Within PET-MAD-S 1.6 (machine-learned potential), Hf3PtS8 in R-3m is found to have a formation energy per atom of -1.42 eV/atom.